With r²SCAN+rVV10, we obtain for a surface Ti atom (bonded to 7 Si, and to N of the adsorbate; 0.2 Å above the adsorbate-free surface's top heavy atom; one of 2 alike) beside reacted Sn(NMe2)4 (split into C2H6NSn (on Si and Ti), 2 × C2H6N (on Ti) and C2H6N (on Si)) on bare, unpassivated (001) surface of the C54 polymorph of TiSi2 (coverage 0.64 per nm²) (remark: the thin slab distorts; the surface is metastable, as it has a lower form; other products may be lower) a d_min(Ti–Si) of 2.67 angstrom, a longest Ti-Si bond distance of 2.85 angstrom and a Ti–N bond length to the adsorbate of 2.01 angstrom.